At the r2SCAN meta-GGA level, substitutional La on the Ta site in B-tantala (remark: this charge state isn't settled) shows a distance from the La atom to its nearest neighbour, O (charge +4) of 2.24 Å and a displacement of the La atom from the lattice site (charge +4) of 0.58 Å.